First-principles data

monoclinic Hg$_{2}$CdTe$_{3}$ (space group Cc, #9) by r2SCAN+rVV10 => net magnetic moment μ 0.00 μ_B/atom
hexagonal FeAl$_{6}$Si$_{2}$ (space group P$\bar{6}$2m, #189) by DFT-r2SCAN => net magnetic moment μ 0.00 μ_B/atom